Calculated properties

Calculations on a stack of α-In2Se3-type Ga2Se3 (fourfold side up), α-In2Se3-type Ga2Se3 (fourfold side down) and α-In2Se3-type Ga2Se3 (fourfold side down) (bottom to top) in AcBbA BcCaB CaAbC stacking (sites lettered from the bottom, anions in capitals) with rev-vdW-DF2 (remark: not checked against measurements; rough, as the gap is nearly or fully closed) yield a valence band maximum relative to the vacuum above of -6.178 eV and a conduction band minimum relative to the vacuum above of -6.213 eV.